Computed values

Crystal; Symmetry; Functional; Average volume per atom [A^3/atom]
CuLaO₄Sr; #107; HSE06; 13.0